formula; space group; case; method; remark; result
triclinic Li3Cu2W4O16; P1; -; Meep, on r²SCAN+U with the gap of HSE06; -; "wire-grid extinction ratio at 365 nm 4.0 dB; wire-grid transmittance at 365 nm 85 %"
tetragonal NaLaTiO4; P4/nmm; -; a fit to the RPA's screening (on r²SCAN's bands); -; inverse range of the screening 1.38 Å⁻¹
orthorhombic Al4SiC4; Pnma; temperature: 900, bands: hse06, carriers: holes, doping: 19; derived from AMSET without the carriers' screening of phonons (r²SCAN's bands fitted to HSE06's, with spin-orbit coupling), and from the phonons' Boltzmann equation (r²SCAN+rVV10); -; peak figure of merit with holes at 900 K for the lattice scaled from 300 K 0.143
LaSbS3; P21/c; -; r²SCAN+rVV10; -; volume 25.7 Å³ per atom
orthorhombic ZnCrO4 (zinc chromate); Cmcm; -; HSE06; -; calculated band gap 3.38 eV
orthorhombic MgNi3Si2; Imm2; -; PBEsol; -; calculated band gap 0.00 eV
orthorhombic Dy3GaO6; Cmc2_1; -; r²SCAN0; 4f levels left out; calculated band gap 6.54 eV
orthorhombic CdZn2Se3; Imm2; -; r²SCAN+rVV10; -; energy of formation -0.79 eV per atom